Calculations on an O monovacancy with additional H and F near the interface of amorphous InGaZnO4 capped with amorphous SiO2 (model 2) (6.6 Å into the a-InGaZnO4 from interface 1) with HISS (remark: one site in one model; shallow levels aren't counted) yield an equilibrium trap charge state with E_F at E_v of a-InGaZnO4 of 2 e and a q(E_F = E_CBM), a-InGaZnO4 of 0.00 e.